Simulation summary

We ran r²SCAN+rVV10//rev-vdW-DF2 on the reaction Mo((CH3)3CN)2(N(CH3)2)2* → Mo((CH3)3CN)(N(CH3)2)2* + (CH3)3CN* on Mo(110) precovered with 9.1 NH per nm² (supercell area of 1.75 nm²) (remark: the same calculation in rev-vdW-DF2 missed its lab check on clean surfaces' barriers; it may split as it lands; the layer rearranges into a higher form than its reference, and a lower one may exist) and found that its energy barrier for the surface reaction from the adsorbed initial state is 0.93 eV. When the reaction Ni(tmeda)Cl* → Ni(tmeda)* + Cl* on Si-terminated NiSi2(111) (tmeda: tetramethylethylenediamine) is calculated with RPBE//rev-vdW-DF2 (remark: the barrier may be far too high, as the path may not begin at the reactant's lowest pose; the top lies below the separated reactants or products), the energy barrier for the surface reaction from the adsorbed initial state is -0.12 eV. When AlHI(ads) → AlH(ads) + I(ads) on Al-terminated γ-TiAl(110) is calculated with RPBE//rev-vdW-DF2, the energy barrier for the surface reaction from the adsorbed initial state is 0.20 eV. We ran r²SCAN+rVV10//rev-vdW-DF2 on CH2NC(CH3)NC* decomposition to CH3CNCH2* + CN* on an Ni-terminated δ-Ni2Si(100) slab with axes labelled so that b < a < c (remark: the same calculation in rev-vdW-DF2 missed its lab check) and found that its energy barrier for the surface reaction from the adsorbed initial state is 0.68 eV. When the decomposition of CNH2* to CNH* and H* on the Sc/Si-terminated (010) surface of ScSi indexed with c < a < b is calculated with RPBE//rev-vdW-DF2 (remark: the program warned about an electronic state), the energy barrier for the surface reaction from the adsorbed initial state is 0.87 eV. We ran RPBE//rev-vdW-DF2 on the reaction Al(EtCp)(CH3)* → Al(CH3)* + (EtCp)* on Al-terminated RuAl(100) (remark: only an estimate, as no saddle converged) and found that its energy barrier for the surface reaction from the adsorbed initial state is 0.82 eV. We ran RPBE//rev-vdW-DF2 on Sc(CH3CH(CH2)CH3)Br2* → ScBr2* + CH3CH(CH2)CH3* on the Al/Sc-terminated Al3Sc(111) surface and found that its energy barrier for the surface reaction from the adsorbed initial state is 0.52 eV. We ran RPBE//rev-vdW-DF2 on the reaction SiBr2Cl* → SiBr2* + Cl* on Si-terminated TiSi(210) (axes b < c < a) and found that its energy barrier for the surface reaction from the adsorbed initial state is 0.18 eV. When the reaction Al(N(CH3)2)(Cp)* → Al(Cp)* + N(CH3)2* on Al-terminated Al3Ti(110) is calculated with RPBE//rev-vdW-DF2, the energy barrier for the surface reaction from the adsorbed initial state is 0.80 eV. When the surface reaction CHNH_ads → CNH_ads + H_ads on NiAl(110), Al/Ni termination is calculated with rev-vdW-DF2 (remark: this method missed its lab check), the energy barrier for the surface reaction from the adsorbed initial state is 0.99 eV. We ran r²SCAN+rVV10//rev-vdW-DF2 on the reaction CH3OH* → CH2OH* + H* on Mo/N-terminated β-Mo2N(001) (remark: the same calculation in rev-vdW-DF2 missed its lab check) and found that its energy barrier for the surface reaction from the adsorbed initial state is 0.82 eV and its transition-state energy relative to the gas-phase reactant is -0.28 eV. We ran optB88-vdW//rev-vdW-DF2 on the reaction CHCCH* → CHC* + CH* on Ir(111) (remark: the same calculation in rev-vdW-DF2 missed its lab check) and found that its energy barrier for the surface reaction from the adsorbed initial state is 1.27 eV.